Relaxed structures from a DFT study of a vacancy of O in CeO2 (Fm-3m)

They can include metastable forms, forms that only their symmetry keeps from distorting, and reference structures, such as a clean host or a free molecule. Many lattices were held, and may come from another functional. Learned potentials proposed many of the starting structures, and made any amorphous part.

A supercell with the defect (40 Ce and 79 O atoms, charge +2), relaxed in r2SCAN:
119
Lattice="8.1564 -5.4376 -8.1564 -5.4376 -8.1564 -8.1564 -8.1564 8.1564 -5.4376" pbc="T T T"
O -4.078 -6.792 -20.632
O -4.083 -6.797 -17.784
O -1.357 -9.512 -17.664
O -1.365 -6.792 -17.667
O -6.83 -4.072 -17.656
O -4.096 -4.083 -17.665
Ce -0.026 -10.848 -16.302
Ce -2.716 -8.148 -16.313
Ce -5.452 -5.438 -16.321
Ce -8.174 -2.721 -16.309
Ce -2.754 -2.738 -16.322
Ce 2.625 -13.497 -16.219
O -1.372 -9.511 -14.96
O 1.357 -9.484 -14.951
O -4.084 -6.797 -15.011
O -1.358 -6.792 -14.965
O 1.366 -6.748 -14.96
O -6.793 -4.08 -14.954
O -4.082 -4.078 -14.954
O -1.358 -4.072 -14.97
O -9.76 -1.359 -14.953
O -4.138 -1.356 -14.95
O -1.411 -1.377 -14.979
O 1.327 -12.2 -14.921
O -6.91 -1.361 -14.95
Ce 2.708 -10.848 -13.568
Ce 0.024 -8.135 -13.618
Ce -2.713 -5.408 -13.628
Ce -5.446 -2.722 -13.588
Ce -0.003 -2.695 -13.591
Ce -8.163 -0.001 -13.595
Ce -2.715 -0.005 -13.586
O -1.333 -9.487 -12.261
O -4.047 -6.775 -12.286
O -1.33 -6.753 -12.264
O -1.342 -4.044 -12.252
O -1.336 -1.333 -12.258
O -9.539 1.334 -12.266
O 1.366 -9.511 -12.222
O 4.07 -9.512 -12.238
O 1.37 -6.792 -12.236
O 4.073 -6.792 -12.229
O -6.778 -4.102 -12.228
O -4.074 -4.07 -12.232
O 1.376 -4.072 -12.236
O -9.484 -1.385 -12.213
O -6.777 -1.365 -12.236
O -4.05 -1.353 -12.239
O 1.384 -1.377 -12.183
O -6.822 1.346 -12.241
O -12.262 1.387 -12.212
O -4.098 1.359 -12.229
O -1.392 1.389 -12.203
Ce -2.621 -8.061 -10.973
Ce 2.719 -8.148 -10.878
Ce -5.432 -5.449 -10.881
Ce 0.034 -5.408 -10.881
Ce -2.713 -2.728 -10.881
Ce -10.875 -0.002 -10.894
Ce -5.437 -0.008 -10.876
Ce -0.008 -0.005 -10.879
Ce -8.159 2.695 -10.899
Ce -8.128 -2.72 -10.849
Ce 2.728 -2.738 -10.84
Ce -2.747 2.718 -10.847
O -4.069 -7.019 -9.524
O -1.308 -6.775 -9.547
O 1.417 -6.797 -9.51
O 4.189 -6.797 -9.512
O 7.038 -6.792 -9.516
O -4.073 -4.171 -9.522
O -6.785 -4.07 -9.513
O -1.362 -4.07 -9.52
O 1.36 -4.077 -9.513
O 4.071 -4.083 -9.497
O -6.795 -1.359 -9.515
O -4.076 -1.394 -9.518
O -1.355 -1.353 -9.545
O 1.356 -1.356 -9.456
O -9.533 1.346 -9.547
O -6.799 1.354 -9.515
O -4.089 1.36 -9.505
O -1.364 1.358 -9.495
O -9.545 4.05 -9.546
O -6.827 4.052 -9.536
O -4.11 4.092 -9.484
Ce -2.713 -5.449 -8.162
Ce -5.436 -2.718 -8.158
Ce -8.162 0.013 -8.169
Ce -2.718 -0.008 -8.157
Ce -5.443 2.726 -8.151
Ce -8.254 5.346 -8.248
Ce 2.727 -5.438 -8.142
Ce -0.006 -2.722 -8.148
O -4.081 -4.07 -6.809
O -1.366 -4.102 -6.816
O 1.36 -4.08 -6.801
O 4.062 -4.072 -6.765
O -4.079 -1.358 -6.799
O -1.358 -1.364 -6.817
O -1.353 1.346 -6.772
O -4.079 1.354 -6.795
O -6.799 1.463 -6.795
O -4.058 4.052 -6.767
O -6.811 4.306 -6.783
O 1.356 -1.361 -6.685
Ce -2.744 -2.72 -5.466
Ce 2.715 -2.721 -5.42
Ce -5.425 0.013 -5.432
Ce 0.001 -0.001 -5.431
Ce -2.695 2.695 -5.435
Ce -5.346 5.346 -5.34
O -1.382 -1.386 -4.11
O -4.047 1.346 -4.061
O -1.327 1.333 -4.055
O -4.048 4.05 -4.049
O 1.359 -1.359 -3.834
Ce -2.7 -0.002 -2.719
O -1.382 1.387 -1.332
